DFT results

Task: estimate the GGA-PBEsol result for Mg2STe in P3m1 (-1% uniaxial strain along [0001]) (remark: without LO-TO splitting).
Answer: highest Γ-point phonon frequency 363 1/cm

Q: What does HSE give for TiAu$_{2}$Sn in #123?
A: The ΔH$_{f}$ is -0.24 eV atom⁻¹.

Q: What does GGA-PBEsol give for CaLaS2 in P4/mmm?
A: The mean density of states in a window of roughly ±0.2 eV centred on E$_{F}$ is 0.305 states/eV per atom, the Fermi-surface average of v$_{F}$ is 7.436 10⁵ m/s, the G$_{H}$ is 44.16 GPa, the E$_{Hill}$ is 111.0 GPa, the elastic constant C$_{11}$ is 133.3 GPa and the elastic constant C$_{12}$ is 74.99 GPa.

Q: What does GGA-PBEsol give for Cs$_{3}$RbAu$_{4}$ in #221?
A: The elastic constant C$_{44}$ is 1.85 GPa, the ν$_{VRH}$ is 0.317, the aggregate compressional wave velocity V$_{P}$ is 1.640 km/s, the aggregate shear-wave velocity V$_{S}$ is 0.848 km/s and the θ$_{D}$ from elastic constants is 79.96 K.

Task: estimate the GGA-PBEsol result for HfNb$_{2}$ in #65.
Answer: lowest ω$_{opt}$(Γ) (< 0 if imaginary) 75.23 1/cm

Task: estimate the r²SCAN+D3(BJ) result for KLi$_{2}$SbS$_{4}$ in #121.
Answer: harmonic mean of the directional hole effective masses 2.063 m0 and highest phonon frequency at q = 0 for the cell used in the calculation 388.9 1/cm

Q: What does DSH give for HgZn3S4 in Cm?
A: The calculated bandgap energy is 2.78 eV.

Task: estimate the PET-OMAD-S (machine-learned potential) result for Y$_{3}$Rh$_{2}$Ag in #123 (+1.5% biaxial strain parallel to (001), zero out-of-plane strain).
Answer: lowest ω$_{opt}$(Γ) (< 0 if imaginary) 54.70 1/cm